{"compound": "monoclinic HfO2", "space_group": "P21/c", "system": "Pb on Hf's site, net spin 0 μB at charge 0 and 1 μB at charge -1", "method": "r2SCAN", "remark": "one charge is never the lowest (negative U); such values missed their lab check", "emission FWHM at 0 K for electron capture in charge state 0 [eV]": 0.58}
{"compound": "4H-SiC", "space_group": "P63mc", "system": "complex of a H interstitial defect and a C-on-Si antisite, Si(k) site, total magnetization 1 μ_B (q = 0) and 0 μ_B (q = -1)", "method": "DD-r²SCAN", "remark": "such values missed their lab check", "emission FWHM at 0 K for hole capture in charge state -1 [eV]": 0.36}